{"compound": "rhombohedral Li3Ta6W2Ir8Al5Sn3", "space_group": "R3m", "method": "r2SCAN", "calculated density [g/cm³]": 12.78, "energy relative to competing phases [meV/atom]": 86, "atomization energy per atom [eV/atom]": 6.28}
{"compound": "tetragonal ordered In0.5Al0.5P", "space_group": "I-42d", "system": "neutral vacant In site (Va(In)), In-rich conditions", "method": "r²SCAN+rVV10", "E_f [eV]": 4.87}
{"compound": "rhombohedral SrSc6Hf7N14(3-1-24) surface", "space_group": "R-3", "method": "r2SCAN", "electron work function [eV]": 1.68}
{"compound": "triclinic Hf6O11(CO3)", "space_group": "P-1", "method": "PBEsol", "magnetization M [μB per atom]": 0.00}
{"compound": "trigonal NbB2(0001) surface", "space_group": "P-3m1", "method": "r2SCAN", "surface energy per unit area [J/m^2]": 0.59}
{"compound": "NbWO4", "space_group": "P-1", "method": "r2SCAN", "bulk modulus K [GPa]": 270}
{"compound": "Ba7Cu8HgSi16O48", "space_group": "C2", "method": "HSE06", "remark": "the magnetic order is undecided", "magnetization M [μB per atom]": 0.00}
{"compound": "cubic Zn7BeSe8", "space_group": "F-43m", "method": "r²SCAN+rVV10", "V/N [Å³/atom]": 21.8}
{"compound": "NiIr3", "space_group": "I4/mmm", "method": "r2SCAN", "magnetization M [μB per atom]": 0.32}
{"compound": "ordered inverse spinel Zn2SnO4", "space_group": "P4_122", "system": "neutral vacant O site (Va(O))", "method": "r2SCAN", "ΔM_tot per vacancy [Bohr magnetons]": 0.00}
{"compound": "Zr2C", "space_group": "R-3m", "method": "r²SCAN+rVV10", "V/N [Å³/atom]": 17.2}
{"compound": "rock-salt CaTe", "system": "H interstitial defect (H(i))", "method": "r2SCAN", "binding energy (BE) of one additional H atom [eV]": -1.91, "effective volume of one added hydrogen atom [Å³]": -0.2, "change in total magnetic moment of the cell on adding one H atom [Bohr magnetons]": 1}